Simulation summary

Compound; Case; Theory; Remark; Common logarithm of the net per-site reaction rate in s⁻¹ at 150 °C, competition from other reactions ignored; Common logarithm of the net per-site reaction rate in s⁻¹ at 250 °C, competition from other reactions ignored; Common logarithm of the net per-site reaction rate in s⁻¹ at 350 °C, competition from other reactions ignored
amorphous HfO₂ with 6.7 OH/nm²; "reaction O-H* + HfCl4 → O-HfCl3* + HCl at a full inhibitor layer of phenylphosphonic acid (bound by PhPO3H2 + OH* → PC6H5O3* + H* + H2O; 3.3 per nm²), 1.19 nm² cell, gas at 10 Pa"; transition-state theory on rev-vdW-DF2//r2SCAN+rVV10; "not checked against measurements; an unconfirmed saddle; one patch of a glass that a learned potential made; with estimated vibrations"; -4.0; -3.6; -3.3
clean W(110) surface; "reaction [C6H5O3P]H* + Hf(NMe2)4 → [C6H5O3P]Hf(NMe2)3* + HNMe2 (Hf(NMe2)4 = tetrakis(dimethylamido)hafnium) at a full inhibitor layer of phenylphosphonic acid (bound by PhPO3H2 → PC6H6O3* + ½ H2; 2.0 per nm²), 1.48 nm² cell, gas at 10 Pa"; transition-state theory on r2SCAN+rVV10; "not checked against measurements; an upper limit; other bonds change too; with estimated vibrations"; 4.1; 4.1; 4.0
bare TiN(100); "reaction [CH3O]* + Mo(CO)6 → [CH3O]Mo(CO)5* + CO at a full inhibitor layer of trimethoxy(propyl)silane (bound by Si(nPr)(OMe)3 → SiC5H13O2* + CH3O*; 1.7 per nm²), 1.78 nm² cell, gas at 10 Pa"; transition-state theory on rev-vdW-DF2//r2SCAN+rVV10; "not checked against measurements; an unconfirmed saddle; the separated products may be too high; with estimated vibrations"; -11.6; -9.8; -8.5
amorphous SiO₂ with 4.1 OH/nm²; "reaction O-H* + AlHMe2 → O-AlHMe* + CH4 (AlHMe2 = hydridodimethylaluminium) at a full inhibitor layer of (dimethylamino)trimethylsilane (bound by SiMe3(NMe2) + H* → SiC3H9* + C2H7N; 2.8 per nm²), less one molecule per cell,, 1.45 nm² cell, gas at 10 Pa"; transition-state theory on rev-vdW-DF2//r2SCAN+rVV10; "not checked against measurements; one patch of a glass that a learned potential made; the slab has a lower form; with estimated vibrations"; 0.3; -0.1; -0.3